DFT results

SnTe3 (P4/mmm)
functional: LDA
theoretical E_g: 0.0 eV

(11-20)-oriented Ni2CoRu surface (R-3m), film thickness 5.1 Å
functional: PBEsol
avg. NN distance r_NN: 2.365 angstrom
slab thickness between the outermost nuclei: 3.658 angstrom
minimum atomic pair distance r_min: 2.309 angstrom